First-principles data

HISS predicts that a Si dangling bond (backed by two C and one N) with P in place of the Si near the interface of nitrided SiO2 on 4H-SiC(11-20) (0.7 Å into the 4H-SiC from interface 1) (remark: one site in one model; the same calculation in HSE06 missed its lab check) has a defect level (+1/0) above EV of 4H-SiC of 0.89 eV.